First-principles data

Crystal & Space group & Case & Functional & Result \\
\hline
CaF2-type nickel disilicide & - & - & GAM & electronic DOS in a window of about ±0.2 eV centered on the Fermi energy 0.287 states/eV per atom; average v$_F$ 6.582 10⁵ m/s \\
Mg-Sc-Cu compound MgScCu$_4$ & F-43m & with the lattice vectors of MgYCu$_4$ & PBEsol & electronic DOS in a window of about ±0.2 eV centered on the Fermi energy 0.538 states/eV per atom; direction-averaged Drude plasma frequency 4.643 eV; orientation-averaged ρλ product 12.08 10⁻¹⁶ Ω m² \\
InB$_3$Sb$_2$As$_2$ & Amm2 & -4.5% equibiaxial strain in (001), other strain components zero & r2SCAN+D3(BJ)-ATM & electronic DOS in a window of about ±0.2 eV centered on the Fermi energy 0.175 states/eV per atom; strain energy per atom 52.42 meV per atom; ⟨σ$_∥$⟩ (tension positive) -10.76 GPa \\
molybdenum tantalum vanadium carbide (Mo$_2$TaVC$_2$) & Cm & with the lattice vectors of Ti$_2$TaVC$_2$ & AM05 & electronic DOS in a window of about ±0.2 eV centered on the Fermi energy 0.638 states/eV per atom \\
Si$_7$C & Amm2 & shear strain of +2.25% between the [100] and [001] directions & LAK & electronic DOS in a window of about ±0.2 eV centered on the Fermi energy 0.032 states/eV per atom \\
TaHfSi2P2 & P4mm & on the lattice of TaNbSi2P2 & HSE06 & electronic DOS in a window of about ±0.2 eV centered on the Fermi energy 0.170 states/eV per atom \\
La-Y-Cu compound LaY$_4$Cu & P4/mmm & with the lattice vectors of LaY$_4$Ag & SG4 & electronic DOS in a window of about ±0.2 eV centered on the Fermi energy 1.571 states/eV per atom \\
tantalum silicide (Ta$_5$Si) & Cmmm & - & PBEsol & electronic DOS in a window of about ±0.2 eV centered on the Fermi energy 0.757 states/eV per atom; direction-averaged Drude plasma frequency 3.808 eV; orientation-averaged ρλ product 13.94 10⁻¹⁶ Ω m² \\